crystal	method	remark	result
film of cubic TaC(100) on tetragonal AgAlTe2(103)	r2SCAN+rVV10	-	shortest film–substrate distance 2.06 Å; interface dipole potential -1.67 eV
Fm-3m GeTe(111) on R-3 ZnGeO3(0001)	r2SCAN+rVV10 with HSE06 band edges	-	valence band discontinuity ΔE_v (positive if higher in GeTe) 3.68 eV; conduction band discontinuity ΔE_c (positive if higher in GeTe) -0.498 eV
film of cubic ThTe(110) on hexagonal Hf(0001)	r2SCAN+rVV10	-	W_sep 2.49 J/m²; shortest film–substrate distance 2.87 Å; contact potential difference -2.02 eV
I4/mmm Ba4As2O(001) on P21/c Sr2B2O5(001)	r2SCAN+rVV10 with HSE06 band edges	-	valence band discontinuity ΔE_v (positive if higher in Ba4As2O) 3.28 eV; conduction band discontinuity ΔE_c (positive if higher in Ba4As2O) -1.76 eV
MoTc on top of amorphous HfO2	r2SCAN	a learned potential made the glass	metal work function after separation from the dielectric 4.09 eV; W_sep (unrelaxed) 2.96 J/m²
film of rhombohedral Sr2NI(0001) on tetragonal MgGeAs2(110)	r2SCAN+rVV10	-	W_sep 0.254 J/m²; shortest film–substrate distance 2.81 Å; interface dipole potential -0.310 eV
P31c Si3N4(10-10) on Fd-3m MgAl2O4(110)	r2SCAN+rVV10	-	W_sep 3.03 J/m²; shortest film–substrate distance 1.64 Å; interface dipole potential 2.46 eV
film of cubic Al(100) on cubic SrO(100), fit 2	r2SCAN+rVV10	this method failed a lab check: work of separation	W_sep 0.866 J/m²
β-Al1.25In0.5Ga0.25O3/β-AlGaO3 on β-Ga2O3(−201)	a dielectric-dependent hybrid+SOC	-	conduction band discontinuity ΔE_c (positive if higher in β-AlGaO3) 0.198 eV; theoretical bandgap of β-Al1.25In0.5Ga0.25O3 5.59 eV; theoretical bandgap of β-AlGaO3 6.05 eV
SnSe2 on BiITe	r2SCAN+rVV10	-	interfacial binding energy (E_b) 12.2 meV/Å²; separation between the two sheets 3.58 Å; interface dipole energy 0.0866 eV
film of cubic Li(100) on cubic VN(100)	r2SCAN+rVV10	-	W_sep 1.74 J/m²; shortest film–substrate distance 1.89 Å; contact potential difference -0.681 eV
cubic ZrO2(110)/cubic InP(110) heterojunction	r2SCAN+rVV10 with HSE06 band edges	-	valence band discontinuity ΔE_v (positive if higher in ZrO2) -2.57 eV; conduction band discontinuity ΔE_c (positive if higher in ZrO2) 1.04 eV